Computed values

PuH3 in P63/mmc by PBEsol (remark: not the ground state) → density of states within about 0.4 eV of the Fermi level 1.307 states/eV per atom, spin polarisation near the Fermi level 96.83 %, largest spin moment on one atom 3.947 μB
LaPt3Al2 in P6/mmm, Pb substituting for Al, 1 in 12 by HSE06 → density of states within about 0.4 eV of the Fermi level 0.303 states/eV per atom
trigonal TaSi₂ in P3₂12, silver-on-silicon substitution, substituted fraction x = 1/18 by PBEsol → density of states within about 0.4 eV of the Fermi level 0.280 states/eV per atom
tetragonal AgMg₂Ca₃ in P4/mmm, neutral magnesium antisite on the silver site, supercell of 24 atoms by optB88-vdW → density of states within about 0.4 eV of the Fermi level 0.785 states/eV per atom
tetragonal Ga₆La in P4/nbm, germanium-on-gallium substitution (5-fold site), substituted fraction x = 1/24 by HSE06 → density of states within about 0.4 eV of the Fermi level 0.184 states/eV per atom
triclinic GeSb₃Se₆ in P1 by r2SCAN+D3(BJ) → density of states within about 0.4 eV of the Fermi level 0.276 states/eV per atom
tetragonal SnIr₂SrSb in P4/nmm, arsenic-on-tin substitution, 12.5% As doping by HSE06 → density of states within about 0.4 eV of the Fermi level 0.421 states/eV per atom
tetragonal Ca₂SrBa₉ in P4/mmm, neutral strontium antisite on the barium site (site 2 of 4), supercell of 24 atoms by WC → density of states within about 0.4 eV of the Fermi level 1.085 states/eV per atom
orthorhombic Fe₂ScCP in Cmcm, manganese-on-scandium substitution, substituted fraction x = 1/6 by PBEsol → density of states within about 0.4 eV of the Fermi level 0.643 states/eV per atom, spin polarisation near the Fermi level -1.70 %, net spin moment of the cell 3.817 μB, largest spin moment on one atom 3.180 μB
A15 Nb₃Ge, lithium-on-germanium substitution, 6.25% Li doping by r2SCAN (remark: doubtful: the average over energy may be far from the value at the Fermi level itself, and can even change the other way) → density of states within about 0.4 eV of the Fermi level 1.028 states/eV per atom
monoclinic MoW₃Ta₃ in Cm, neutral vacancy on the molybdenum sublattice, supercell of 28 atoms by vdW-DF-cx → density of states within about 0.4 eV of the Fermi level 0.754 states/eV per atom
monoclinic SnLa₄PTe₂ in P2/m, neutral vacancy on the lanthanum sublattice (next to 2 P, 1 Sn and 3 Te), supercell of 32 atoms by r2SCAN+SOC → density of states within about 0.4 eV of the Fermi level 0.252 states/eV per atom
Ir3Pt in P4/mmm, Pd substituting for Pt, 1 in 8 by r2SCAN → density of states within about 0.4 eV of the Fermi level 1.018 states/eV per atom
triclinic Hf₄CN₂ in P1 by HSE06 → density of states within about 0.4 eV of the Fermi level 0.233 states/eV per atom
rhombohedral Bi₃Pd₂Ba in R3̄m, neutral bismuth self-interstitial, supercell of 24 atoms by HISS → density of states within about 0.4 eV of the Fermi level 0.249 states/eV per atom
rhombohedral PtSr₃ in R3̄c by SG4 → density of states within about 0.4 eV of the Fermi level 0.681 states/eV per atom
hexagonal GaRuSc in P6̄2m, neutral scandium antisite on the ruthenium site, supercell of 27 atoms by LDA → density of states within about 0.4 eV of the Fermi level 0.615 states/eV per atom
G-phase Al₁₂Mn by MS-PBEl → density of states within about 0.4 eV of the Fermi level 0.270 states/eV per atom
orthorhombic FeUSi in Pnma by r2SCAN → density of states within about 0.4 eV of the Fermi level 1.431 states/eV per atom
tetragonal Bi₈Ni₃La₄ in P4̄m2, tin-on-bismuth substitution (site 2 of 4), substituted fraction x = 1/16 by r2SCAN → density of states within about 0.4 eV of the Fermi level 0.649 states/eV per atom
trigonal In₃Pd₂ in P3̄m1, vanadium-on-indium substitution (6-fold site), substituted fraction x = 1/18 by PBEsol → density of states within about 0.4 eV of the Fermi level 0.401 states/eV per atom, spin polarisation near the Fermi level 27.78 %, net spin moment of the cell 2.633 μB, largest spin moment on one atom 2.268 μB
cubic Cr in Pm3̄n, substitutional palladium dopant (12-fold site), substituted fraction x = 1/32 by HSE12s (remark: doubtful: the cell isn't fully relaxed) → density of states within about 0.4 eV of the Fermi level 0.429 states/eV per atom
AgCuZnGeTe4 in I-4, Pb substituting for Ag, 1 in 4 by r2SCAN → density of states within about 0.4 eV of the Fermi level 0.246 states/eV per atom
monoclinic MoTaS₃Te in Pm by rVV10 → density of states within about 0.4 eV of the Fermi level 0.379 states/eV per atom